Calculations on tetragonal VCu2Ge [P4/mmm] with SevenNet-l3i5 (machine-learned potential) yield a shear modulus (Hill average) of 38.89 GPa, a Young's modulus (Hill average) of 107.7 GPa, an elastic constant C11 of 190.5 GPa, an elastic constant C12 of 167.4 GPa, an elastic constant C13 of 128.3 GPa and an elastic constant C33 of 186.4 GPa.

With MACE-MPA-0 (machine-learned potential), we obtain for rhombohedral ZnRuAs2 [R3m] a shear modulus (Hill average) of 7.16 GPa, a Young's modulus (Hill average) of 20.70 GPa, an elastic constant C11 of 65.40 GPa, an elastic constant C12 of 53.01 GPa, an elastic constant C13 of 65.69 GPa and an elastic constant C33 of 119.2 GPa.

With SevenNet-l3i5 (machine-learned potential), we obtain for rhombohedral In3AlO6 [R3] a shear modulus (Hill average) of 71.65 GPa, a Young's modulus (Hill average) of 187.7 GPa, an elastic constant C11 of 294.2 GPa, an elastic constant C12 of 143.7 GPa, an elastic constant C13 of 99.97 GPa and an elastic constant C33 of 227.6 GPa.

With PET-MAD-S 1.6 (machine-learned potential), we obtain for rhombohedral Hf2ZrCP [R3m] a shear modulus (Hill average) of 82.58 GPa, a Young's modulus (Hill average) of 204.8 GPa, an elastic constant C11 of 247.3 GPa, an elastic constant C12 of 67.09 GPa, an elastic constant C13 of 70.88 GPa and an elastic constant C33 of 269.1 GPa.

Calculations on hexagonal diamond tin [P6_3/mmc] with GFN1-xTB (tight binding) yield a shear modulus (Hill average) of 20.73 GPa, a Young's modulus (Hill average) of 55.54 GPa, an elastic constant C11 of 88.04 GPa, an elastic constant C12 of 46.34 GPa, an elastic constant C13 of 39.33 GPa and an elastic constant C33 of 94.27 GPa. In the lab, Sn (I41/amd) shows a shear modulus of 18 GPa (cast). In the lab, Sn (β, I41/amd) shows a Young's modulus of 49.9 GPa (293 K).

With MACE-MPA-0 (machine-learned potential), we obtain for TiNiSi [F-43m] a shear modulus (Hill average) of 70.73 GPa, a Young's modulus (Hill average) of 182.0 GPa, an elastic constant C11 of 221.0 GPa, an elastic constant C12 of 102.5 GPa, an elastic constant C44 of 79.65 GPa and a Poisson's ratio (Hill average) of 0.286.

Calculations on tetragonal MgRhGe3 [I4mm] with PET-OMat-S (machine-learned potential) yield a shear modulus (Hill average) of 14.24 GPa, a Young's modulus (Hill average) of 40.39 GPa, an elastic constant C11 of 88.75 GPa, an elastic constant C12 of 81.43 GPa, an elastic constant C13 of 62.90 GPa and an elastic constant C33 of 162.2 GPa.

With DFT (PBEsol), we obtain for tetragonal InGa2Sb3 [I-4m2] (remark: doubtful) a shear modulus (Hill average) of 24.54 GPa, a Young's modulus (Hill average) of 62.97 GPa, an elastic constant C11 of 82.32 GPa, an elastic constant C12 of 26.02 GPa, an elastic constant C13 of 36.11 GPa and an elastic constant C33 of 73.89 GPa.